First-principles data

Compound  Symmetry  Case  experiment  Theory  Remark  Result
Sc6O  P-31m  -  -  DFT-LDA  -  calculated bandgap energy 0.00 eV
Rb4SeTe  R-3m  -  -  DFT (PBEsol)  -  bulk modulus 14 GPa
Al8Ga  I4/mmm  -  -  HSE06 hybrid DFT  -  density of states within about 0.2 eV of the Fermi energy 0.344 states/eV per atom
Ga3AlN4  I-42m, No. 121  -  -  r2SCAN meta-GGA  without LO-TO splitting  maximum zone-center phonon frequency (no LO-TO splitting) 717 1/cm
BiGaO3  Cm, No. 8  (001) plane strained biaxially by +1%  -  HSE06 hybrid DFT  -  V/N 13.3 Å^3/atom
InAl3P3As  R3m, No. 160  -  -  PBEsol+D3(BJ)  doubtful: it includes the strain energy of another functional's geometry  formation energy per atom -0.36 eV per atom
TaAl  P21/m, No. 11  -  TaAl (phase not stated): band gap = 0 eV (metallic, no gap)  LAK  -  calculated bandgap energy 0.00 eV
RbLiPdF6  P312  -  -  r2SCAN+D3(BJ)-ATM  -  formation energy per atom -2.30 eV per atom